According to DFT (r2SCAN), Ca4PdAu3 [I4/mmm] has a reflectivity for light of wavelength 450 nm of 52 %, a reflectivity for light of wavelength 550 nm of 56 %, a reflectivity for light of wavelength 633 nm of 63 % and a reflectivity for light of wavelength 650 nm of 66 %.
At the DFT (r2SCAN) level, Sr2RhZn3Sn4 [P-4m2] shows a reflectivity for light of wavelength 450 nm of 50 %, a reflectivity for light of wavelength 550 nm of 58 %, a reflectivity for light of wavelength 633 nm of 51 % and a reflectivity for light of wavelength 650 nm of 51 %.
According to DFT (r2SCAN), TiRh5Zn4 [P4/mmm] has a reflectivity for light of wavelength 450 nm of 49 %, a reflectivity for light of wavelength 550 nm of 51 %, a reflectivity for light of wavelength 633 nm of 50 % and a reflectivity for light of wavelength 650 nm of 50 %.
According to DFT (r2SCAN), Ag5Zn8 [I-43m] has a reflectivity for light of wavelength 450 nm of 74 %, a reflectivity for light of wavelength 550 nm of 73 %, a reflectivity for light of wavelength 633 nm of 72 % and a reflectivity for light of wavelength 650 nm of 72 %.
According to DFT (r2SCAN), BaZn2Ga2 [I4/mmm] has a reflectivity for light of wavelength 450 nm of 51 %, a reflectivity for light of wavelength 550 nm of 54 %, a reflectivity for light of wavelength 633 nm of 64 % and a reflectivity for light of wavelength 650 nm of 67 %.
At the DFT (r2SCAN) level, Ca6PtAg5 [Cmmm] shows a reflectivity for light of wavelength 450 nm of 47 %, a reflectivity for light of wavelength 550 nm of 67 %, a reflectivity for light of wavelength 633 nm of 70 % and a reflectivity for light of wavelength 650 nm of 70 %.
According to DFT (r2SCAN), Sc2MgIr5B2 [P4/mbm] has a reflectivity for light of wavelength 450 nm of 49 %, a reflectivity for light of wavelength 550 nm of 52 %, a reflectivity for light of wavelength 633 nm of 52 % and a reflectivity for light of wavelength 650 nm of 52 %.
At the DFT (r2SCAN) level, TiCoNiRh [Pmmm] shows a reflectivity for light of wavelength 450 nm of 67 %, a reflectivity for light of wavelength 550 nm of 66 %, a reflectivity for light of wavelength 633 nm of 65 % and a reflectivity for light of wavelength 650 nm of 65 %.